DFT results

DFT-r2SCAN run on FeAuZn (P4/nmm, tetragonal) finished: Fe spin moment magnitude (with SOC) = 2.83 μB
DFT-r2SCAN run on Tl2Cd2TeO6 (C2/m) finished: electron density-of-states effective mass = 0.27 m0, effective density of states at the conduction band edge at 300 K = 3.5e+18 cm⁻³, splitting between the lowest and second-lowest conduction bands = 1.62 eV, effective hole mass = 0.84 m0, hole DOS mass m_dh = 1.7 m0, N_V (300 K) = 5.6e+19 cm⁻³
DFT-r2SCAN run on LiDySn (P63mc) finished: interband contribution to ε_2 at 3 eV = 9.7, interband contribution to ε_2 at 5 eV = 10
r2SCAN+rVV10 run on Ba4CuZn (P4/mmm, tetragonal) finished: lightness in the CIE L*a*b* color space = 74, CIELAB a* = 2, color parameter b* = 5, C*_ab = 6
DFT-r2SCAN run on La3MgGa2 (P4/mmm, tetragonal) finished: real dielectric function ε_1(633 nm) = -4.0, Im(ε) at 633 nm = 21
DFT-r2SCAN run on HgBeSe2 (P-4m2, tetragonal) finished: bulk modulus B = 63 GPa
DFT-r2SCAN run on LaNi2Cu3 (P6/mmm) finished: ρλ product along the least favorable axis = 19.9 ×10⁻¹⁶ Ω m²
r2SCAN shifted to the HSE06 gap run on K2EuP4O12 (I-4) finished: ordinary-ray index of refraction at a wavelength of 589 nm = 1.56, RI at 589 nm (along c) = 1.57
DFT-HSE06 run on OsBr3Cl (Cc, monoclinic) finished: calculated band gap E_g = 1.0 eV
r2SCAN + spin-orbit coupling run on AsI3F6 (P-1, triclinic) finished: r²SCAN energy gap with spin-orbit interaction = 1.52 eV
r2SCAN+rVV10 run on hexagonal Na3Bi (P63/mmc) finished: K/G = 1.52, longitudinal elastic wave velocity (v_l) = 3.11 km s⁻¹, shear wave velocity = 1.84 km s⁻¹, average acoustic velocity = 2.04 km s⁻¹, θ_D = 195 K, minimal lattice thermal conductivity (k_min) = 0.39 W/mK
DFT-r2SCAN run on MgAg3Au2 (R32, rhombohedral) finished: plasma energy = 7.16 eV, r.m.s. Fermi speed = 11.3 ×10⁵ m/s, ρ_0λ product = 11.4 ×10⁻¹⁶ Ω m², plasma frequency along the direction where it is lowest = 7.12 eV, maximum Drude plasma frequency = 7.17 eV, product of resistivity and electron mean free path along the most favourable axis = 11.3 ×10⁻¹⁶ Ω m²